| Crystal | Space group | Case | Functional | Result |
|---|---|---|---|---|
| NiMn12Cl26 | P-3 | - | r2SCAN+U+rVV10 | mass per unit volume 3.15 g/cm³; formation energy ΔE_cp relative to the most competing phases 14 meV atom⁻¹ |
| KAg3Te3 | Fmmm | - | r2SCAN+rVV10 | magnetic moment per atom 0.00 μ_B/atom |
| Mn3FeTe4 | I-42m | - | r2SCAN+rVV10 | mass per unit volume 5.41 g/cm³; formation energy ΔE_cp relative to the most competing phases 35 meV atom⁻¹; atomization energy per atom 3.57 eV/atom |
| LaMoO4Br | P-1 | start: HSE06 | GW (G0W0 from HSE06) | calculated E_g 4.85 eV |